{"compound": "diamond cubic Si", "space_group": "Fd-3m", "system": "carbon–hydrogen defect pair (C(Si)–H(i)), net magnetization 0 μB (q = +1), 1 μB (q = 0)", "method": "HISS + one-dimensional multiphonon theory with HSE06 coupling", "remark": "such values missed their lab check badly, and real capture can be far faster", "hole capture cross-section σp at 300 K via direct multiphonon emission, defect charge q = 0 before capture [cm²]": 2.6e-16}